First-principles data

Compound	System	Functional	Remark	Stable charge state q for any E$_{F}$ in the a-In$_{3}$GaZn$_{2}$O$_{8}$ gap [e]
defect complex of an oxygen vacancy and an added fluorine atom near the a-Al$_{2}$O$_{3}$/a-In$_{3}$GaZn$_{2}$O$_{8}$ heterointerface	0.4 Å into the a-Al$_{2}$O$_{3}$ from interface 2	HSE	one site in one model; shallow levels aren't counted; includes a wider rearrangement of the stack	1
O vacancy near the amorphous HfO$_{2}$/amorphous In$_{3}$GaZn$_{2}$O$_{8}$ interface	0.8 Å into the a-HfO$_{2}$ from interface 1	r²SCAN	one site in one model; shallow levels aren't counted; the defect moves or rebonds away from this site; a lower structure may be missing	2